Simulation summary

compound & symmetry & case & functional & remark & result \\
\hline
OH⁻ attack on a Si(OH)3-NHBH2 cluster representing SiBN with Si–N bond rupture in aqueous medium & - & 3 further explicit waters, etchant at 1 mol/L, associative path & ωB97M-V/SMD//B3LYP-D4 & this method missed its lab check; ωB97M-V's Si-N barriers are far below those from measured etch rates & gas-phase electronic term ΔE‡_gas of the Gibbs energy of activation at 25 °C 28.1 kJ mol⁻¹; contribution of implicit solvation to the free energy of activation at 25 °C 37.6 kJ mol⁻¹; zero-point energy contribution to the Gibbs free energy of activation at 25 °C 0.0 kJ mol⁻¹; thermal enthalpy component of the free energy barrier at 25 °C -2.6 kJ mol⁻¹; −TΔ‡S (25 °C) 5.7 kJ mol⁻¹ \\
HfO2/GaN(0001) & - & Ga atom (bonded to 1 O at 1.89 Å and 3 N at 1.94 to 1.97 Å; 0.8 Å into the GaN from the interface at the Ga face (0001) of GaN) in a stack & PBEsol ΔSCF on HSE06 geometries & atoms' shifts narrowly missed their lab check; one small model of the interface & Ga 2p binding energy shift relative to the average inside the GaN layer 0.17 eV; initial-state (IS) term of the Ga 2p core-level shift (CLS) with the mean line inside the GaN set to zero 0.00 eV; Ga 2p final-state shift vs. the mean BE inside the GaN layer 0.17 eV \\
amorphous InGaZnO4 & - & O atom (bonded to 1 Ga and 2 Zn; 2.86 Å from the defect) at an O vacancy holding one H (charge -1; as H on metal; the missing O was bonded to 1 In, 1 Ga and 1 Zn; nearest metals Ga at 1.4 Å, In at 1.7 Å, Zn at 2.2 Å, Zn at 3.3 Å and In at 3.5 Å) & HSE06 on r²SCAN geometries & such values missed their lab check; a learned potential made the glass; metals trap two of the electrons, and in HSE06 such forms are almost never as stable as charge +1 & ¹⁷O quadrupole coupling C_Q (eQV_zz/h) 5.87 MHz \\
amorphous indium gallium zinc oxide with an atomic ratio of In:Ga:Zn = 2:2:1 & - & Ga atom (neighbours O at 1.79, 1.82, 1.83 and 1.92 Å; nearest metal Zn at 2.89 Å), defect-free, quenched sample 2 & LAK ΔSCF on r²SCAN geometries & not checked against measurements; a learned potential made the glass & Ga 2p core-level binding energy shift relative to the Ga average in the defect-free film -0.14 eV \\
Nb–O bond cleavage in NbO(OH)2-ONbO(OH)2 (a cluster model of Nb2O5) by HCl in aqueous solution & - & 3 further explicit waters, etchant at 1 mol/L, its parts already together, a path on which the metal first binds the new group & B3LYP-D4/C-PCM & this method missed its lab check; the metal has fewer neighbors than in many solids, so may react far more easily than its film; the metal may hold too few waters; ωB97M-V's barriers on metals are below measured ones; forms with a further bridge, which can be much lower, were left out & Gibbs free energy increase at 25 °C between the two points that define the ωB97M-V barrier 39.5 kJ mol⁻¹ \\
gaseous RuCl(CO)4⁺ & - & singlet, cation of: tetracarbonylchlororuthenium & ωB97X-D3(BJ) & - & ruthenium–chlorine distance 2.265 Å; minimum Ru–C distance between central atom and ligand 1.866 Å; maximum centre-to-ligand Ru–C distance 2.014 Å; minimum C-Ru-C angle 89 degrees; largest angle subtended at Ru by two C atoms 172 degrees; θ_min(C–Ru–Cl) 86 degrees \\
reaction IrCp(CO)2* + O* → Ir(CO)2* + cyclo[CH(O)CHCHCHCH]* on Ir(211) & - & - & harmonic transition-state theory on rev-vdW-DF2 & this method missed its lab check on barriers; a much lower path may exist; only an estimate, as no saddle converged & log10 of the backward rate constant in site⁻¹ s⁻¹ at 300 °C and unit coverages -7.7 \\
4H-carborundum & - & (N_C–N_i) defect complex, 4H polytype, charge +1, spin 1/2, on the quasi-cubic site of C, about Cs symmetry, nucleus: C with 4 Si at 1.86 to 1.89 Å, 2.83 Å from the atom with the most spin, mean of 2 alike & HSE06 & - & A(¹³C) principal value (smallest in magnitude) 11.8 MHz; middle principal component of the carbon-13 HFC tensor (ordered by magnitude) 12.0 MHz; ¹³C hyperfine principal value Azz (largest in magnitude) 20.0 MHz; core-polarization contribution to the ¹³C isotropic hyperfine coupling constant -2.30 MHz \\
bare Ru(0001) & - & F atom (bonded to 2 Ru of the surface) of reacted NF3 (split into N (on Ru) and 3 × F (on Ru)), coverage 0.99 per nm² & RPBE ΔSCF on r²SCAN+rVV10 geometries & its lab check passed, but had no case like this; other products may be lower & binding energy Eb of the fluorine 1s level with respect to the Fermi energy after calibration to one experimental line 682.83 eV \\
coincidence interface of IrAl(110) with Ta-terminated WC-type TaN(0001) & - & matched at 9:16 surface cells, rotated by 5.9°, TaN strained by -0.4% and -4.2% & r²SCAN+rVV10 & the same calculation in r2SCAN missed its lab check; an idealized interface; the partner is strained, as a thick film wouldn't be; its electronic or magnetic state is unsure & interfacial work of adhesion 5.39 J/m^2 \\
Si-terminated hexagonal MoSi2(10-11) with adsorbed SiH3N(CH3)2 & - & - & r²SCAN+rVV10//rev-vdW-DF2 & the same calculation in rev-vdW-DF2 missed its lab check on binding energies & ΔG of adsorption at 200 °C and a pressure of 10 Pa, harmonic adsorbate model 0.60 eV; ΔG of adsorption at 300 °C and a pressure of 10 Pa, harmonic adsorbate model 0.86 eV; ΔG of adsorption at 400 °C and a pressure of 10 Pa, harmonic adsorbate model 1.12 eV \\
m-zirconium oxide & - & (C_O–F_O) defect complex, in its lowest form at each charge & r2SCAN & not checked against measurements & relaxation volume in charge state -1 with the Fermi level at the valence band maximum 8.9 Å³; relaxation volume for q = -1, EF at the CBM 8.8 Å³; change in formation energy per unit tensile biaxial strain in the (001) plane for charge state -1 with the Fermi level at the valence band maximum -121 meV/%; linear coefficient of E_f(ε) for uniaxial stress in the [100] direction, ε > 0 in tension, charge state -1, εF at the VBM -103 meV/% \\
HI/Mo(110), clean surface & - & coverage 0.89 per nm², reacted: split into I (on Mo) and H (on Mo), 1 I-H bond opened & rev-vdW-DF2 & the same calculation in r2SCAN+rVV10 missed its lab check; other products may be lower & ΔE_ads, reactive, from the gas phase (exothermic < 0) -3.37 eV \\
gaseous CoCl(CO)2⁺ & - & quartet, cation of: dicarbonylchlorocobalt & B2GP-PLYP-D3(BJ)//ωB97X-D3(BJ) & - & electronic energy of the doublet relative to the quartet 0.50 eV \\
SiCl2N(C(CH3)(NCH(CH3)2))(CH(CH3)2)* → SiClN(C(CH3)(NCH(CH3)2))(CH(CH3)2)* + Cl* on the Ni/Si-terminated NiSi(111) surface & - & - & harmonic transition-state theory on optB88-vdW//rev-vdW-DF2 & the same calculation in rev-vdW-DF2 missed its lab check on barriers; the surface itself rearranges; the barrier may be too low, as DFT didn't follow the whole path & log10 of the backward rate constant in site⁻¹ s⁻¹ at 300 °C and unit coverages 3.9 \\
gas-phase electron–HfCl3Br collision process yielding the HfCl3⁺ fragment ion, a neutral Br atom and 2 free electrons & - & - & ωB97M-V//ωB97X-D3(BJ) & not checked against measurements & thermochemical threshold at 0 K 12.23 eV \\
gas-phase dissociative electron attachment e⁻ + RhCp(CO)2 → Rh(CO)2⁻ + Cp & - & - & r²SCAN-D4//ωB97X-D3(BJ) & not checked against measurements & thermochemical threshold at 0 K 1.50 eV \\
gaseous Al(allyl)Me2 & - & - & PBE0-D3(BJ) & - & shortest centre–ligand Al–C bond length 1.956 Å; largest Al-C separation between central Al and a ligand C 2.472 Å; IAO net atomic charge on the central aluminum atom 1.10 e; central-atom Al charge from Bader charge analysis 2.29 e \\
(2×1)-reconstructed Si(100) surface with each dimer atom capped by one H & - & S atom (in O2S; bonded to 2 O, and to Si of the surface) of reacted SO2 (inserted into a surface Si-Si bond), coverage 0.85 per nm² & r²SCAN+rVV10 & other products may be lower & smallest bonded S–O distance 1.47 Å; longest S–O bond length 1.66 Å; S–Si(surf) bond length 2.29 Å; z coordinate relative to the highest non-hydrogen atom of the slab without adsorbate 1.8 Å \\
SiCl3 + NH3 abstraction channel of the gas-phase SiHCl3 + NH2 reaction & - & - & ωB97X-D3(BJ) & - & Δ‡S at 298 K and 1 bar (doublet PES, referenced to separated reactants) -121.7 J/(mol K); ZPE contribution to ΔH‡ relative to the separated reactants on the doublet surface 1.2 kJ mol⁻¹ \\
aqueous-phase hydrolysis by H2O of the Si–O bond of the SiO_xN_y model cluster Si(NHSiH3)2(OH)-OSiH3 & - & 3 further explicit waters, in pure water, associative path & ωB97M-V/SMD//B3LYP-D4 & this method missed its lab check; in ωB97M-V/SMD it lies below a neighboring minimum, so is no barrier from that side & Gibbs free energy of the first transition state (Si-O bond formation and 2 H transfers) relative to the separated reactants at 25 °C 84.3 kJ mol⁻¹; ΔG_TS2 (Si-O breaking + H transfer, T = 25 °C, relative to the free reactants) 83.7 kJ mol⁻¹ \\
polar orthorhombic ZrO2 (S.G. 29, Pca21), 1.56% O site vacancies, uncompensated & - & (111) film at 0% biaxial strain, Zr32O63 cell & HSE06 on r²SCAN+rVV10 geometries & not checked against measurements & calculated energy gap (counting any defect levels) 2.3 eV \\
(11-1)/(-1-15) asymmetric tilt interface between two fcc Au grains in the Σ3 misorientation about [1-10] & - & - & PBEsol + spin-orbit coupling + Landauer transport & the same calculation in r2SCAN missed its lab check; a lower structure may exist & resistance-area product 0.273 fΩ m²; average reflection probability R for electrons incident from the (11-1) grain 17.2 %; average reflection probability R for electrons incident from the (-1-15) grain 20.8 %; area-normalized Landauer conductance 0.6949 ×10¹⁵ S/m² \\
β-Si3N4(10-10) after N → 3 F substitution at 6.0 sites/nm² on the clean surface & - & 1.32 nm² cell & r²SCAN+rVV10 & a rebuilt layer, which a real surface needn't reach; from a provisional projection & average ICOHP of the intact Si–N back bonds before surface modification (lifted surface Si bonded to 1 added F) -8.90 eV; mean post-modification ICOHP of the unbroken back bonds to nitrogen for a lifted surface silicon atom bonded to 1 of the added fluorine atoms -8.17 eV \\
gas-phase reaction Si3H8 → Si(SiH3)2 + H2 & - & - & CCSD(T)//PBE0-D3(BJ) & the same calculation in ωB97M-V missed its lab check; the saddle lies below the separated products & ΔH‡_298K for a single step 202.0 kJ mol⁻¹ \\
bixbyite In2O3 & Ia-3 & Ni on In's site, on the In site with 6 O neighbours at a mean 2.18 Å, net spin 0 μB at charge +1 and 1 μB at charge 0 & DD-r²SCAN & a lower electronic state was found; such barriers missed their lab check, and real ones can be far lower & non-radiative electron-capture barrier by Marcus theory, starting from charge state +1 0.27 eV \\
α-cristobalite SiO2(101) surface with 4.9 single silanol groups per nm² & - & Zr atom (in C9H24N3Zr; bonded to 3 N, and to 2 O of the surface) of the adsorbed product of the step O-H* + Zr(NEtMe)4 → O-Zr(NEtMe)3* + HNEtMe, coverage 0.61 per nm² & HSE06 ΔSCF on r²SCAN+rVV10 geometries & not checked against measurements; the product may have lower forms; less sure for a transition metal in a compound & core-level Zr 3d5/2 binding-energy shift (relative to Zr bonded to 4 N in gaseous Zr(NEtMe)4) 0.90 eV \\
reactant-side complex (gas-phase addition, MoOCl4 + N2H4 → Mo(NH2NH)(OH)Cl4) & - & singlet & PBE0-D3(BJ)//ωB97X-D3(BJ) & not checked against measurements & ΔH(298 K) relative to separated reactants -89.2 kJ mol⁻¹ \\
(31-40)-plane 180° domain wall of wz-ZnS & - & an IDB* with a kink every 3½ cells, whose step moves those kinks, at -4% biaxial strain across the polar axis & r²SCAN+rVV10 & not checked against measurements & domain wall energy per unit area 256.9 mJ/m²; activation energy per unit area for moving the entire domain wall one step 88.8 mJ/m²; electric field at which the barrier to whole-wall motion vanishes at 0 K 28 MV/cm; polarization change from one side of the DW to the other 144.7 μC/cm2 \\
model Ru native oxide: disordered RuO2 overlayer on Ru(0001), 3.8 OH per nm² & - & HfCl4 adsorbed on a full inhibitor layer of aniline (bound by aniline + OH* → C6H6N* + H2O; 3.8 per nm²), less one molecule per cell,, 1.57 nm² cell & rev-vdW-DF2//r²SCAN+rVV10 & not checked against measurements; its electronic state is in doubt; one patch of a glass that a learned potential made & molecular adsorption energy, E(surface + molecule) − E(surface) − E(molecule) -1.19 eV \\
wurtzite ZnO with 4.17% Na and 4.17% Ga on the cation sublattice & - & stress-free, one quasi-random Zn44Na2Ga2O48 cell & PBEsol & the same calculation in r2SCAN+rVV10 missed its lab check & high-frequency relative permittivity ε∞ perpendicular to c 5.09; extraordinary component of the high-frequency dielectric tensor, E ∥ c 5.13 \\
gallium(III) nitride (GaN) & - & point defect F_i, in the lowest form on its migration path & r2SCAN & a rival form or path lies close; not checked against measurements & relaxation volume in charge state -1 with the Fermi level at the valence band maximum 8.3 Å³; relaxation volume for q = -1, EF at the CBM 2.6 Å³ \\